adsorbed cyclo-CCH2CH2CHCHCH2CH2CH on the (100) surface of iridium by r2SCAN+rVV10//rev-vdW-DF2 (remark: the same calculation in rev-vdW-DF2 missed its lab check; some starts fell apart, so it may be short-lived) → formation energy (against CH4(g) and H2(g)) 6.27 eV
interstitial H near the interface of SiO2 on Si(111), 0.8 Å into the amorphous SiO2 from interface 2, bonded to 1 O at charge +1, bonded to 1 Si at charge -1, Fermi level at the VBM of Si, against H2 molecules by HSE (remark: one site in one model; its rebonding leaves an atom further out short of a bond; not checked against measurements) → formation energy (charge 0) 1.36 eV
O_i in the interfacial region of GeO2 on Ge(001), 5.2 Å into the amorphous GeO2 from interface 1, bonded to 1 Ge + 1 O at charge 0, bonded to 2 Ge at charge -2, Fermi level at the VBM of Ge, against O2 molecules by HISS (remark: one site in one model; not checked against measurements) → formation energy (charge 0) 0.87 eV
CH2 at Si-terminated MoSi2(112) (tetragonal polymorph) precovered by 6.5 CH3 per nm², 1.24 nm² cell by rev-vdW-DF2 (remark: this method missed its lab check on clean surfaces; the surface itself rearranges; the layer has a lower arrangement that the search missed; may include a further rebuilding of the surface) → formation energy (against CH4(g) and H2(g)) 0.87 eV, change in adsorption energy from the clean surface (positive if weaker) 0.28 eV
O_i in amorphous InGaZnO4 with a low mass density of 5.53 g/cm³, at a site where it rests at charge 0 as a peroxide ion, with O bonded to Zn at 1.89 Å, In at 2.10 Å, and O bonded to Ga at 1.88 Å, Zn at 2.13 Å, Fermi level at the conduction band minimum, against ½O2 by HSE06 (relaxed in HSE06) (remark: a learned potential made the glass; not checked against measurements, and a related check on crystals missed; one site in one model) → formation energy (charge -1) 0.07 eV, formation energy (charge -2) -1.12 eV
O interstitial near the amorphous La2O3/amorphous SiO2 interface, 2.7 Å into the amorphous La2O3 from interface 1, bonded to 2 La + 1 O at charge 0, bonded to 3 La + 1 Si at charge -2, Fermi level at the VBM of amorphous La2O3, against O2 molecules by HISS (remark: one site in one model; not checked against measurements) → formation energy (charge 0) -0.06 eV, formation energy (charge -1) 2.24 eV
interstitial O near the monoclinic HfO2(001)/amorphous SiO2 interface, 2.2 Å into the monoclinic HfO2 from interface 1, bonded to 2 Hf + 1 O at charge +2, bonded to 2 Hf + 1 Si at charge -2, Fermi level at the VBM of monoclinic HfO2, against O2 molecules by HISS (remark: one site in one model; the defect moves or rebonds away from this site; not converged with the cell's size; its depth differs with its charge; not checked against measurements) → formation energy (charge -1) 4.51 eV, formation energy (charge -2) 6.60 eV
CHOH adsorbed on the Rh(111) surface precovered with 9.9 × 10^14 F atoms/cm², 1.01 nm² cell by rev-vdW-DF2 (remark: this method missed its lab check on clean surfaces) → formation energy (against CH4(g), H2O(g) and H2(g)) 0.65 eV, change in adsorption energy from the clean surface (positive if weaker) -0.56 eV
Rh(PF3) on Al/Rh-terminated RhAl(110) with 4.0 preadsorbed Al(CH3) per nm², 1.01 nm² cell by optB88-vdW//rev-vdW-DF2 (remark: the same calculation in rev-vdW-DF2 missed its lab check on clean surfaces) → formation energy (against Rh(s), HF(g), PH3(g) and H2(g)) -3.65 eV, change in adsorption energy from the clean surface (positive if weaker) -1.26 eV
O vacancy near the interface of amorphous HfO2 on monolayer WSe2, 5.2 Å into the amorphous HfO2 from interface 1, at a site bonded to 4 Hf, Fermi level at the VBM of monolayer WSe2, against O2 molecules by r2SCAN+rVV10 (remark: one site in one model; not checked against measurements) → formation energy (charge +1) 5.46 eV, formation energy (charge 0) 6.41 eV
SiH2CH3 on NiSi(111), Ni/Si-terminated, precovered with EtCp at 1.9 nm⁻², 1.54 nm² cell by rev-vdW-DF2 (remark: this method missed its lab check on clean surfaces) → formation energy (against CH4(g), SiH4(g) and H2(g)) -0.70 eV
CHCHCH adsorbed on Al/Cu-terminated θ-CuAl2(101) by optB88-vdW//rev-vdW-DF2 (remark: the same calculation in rev-vdW-DF2 missed its lab check; the surface itself rearranges) → formation energy (against CH4(g) and H2(g)) 3.55 eV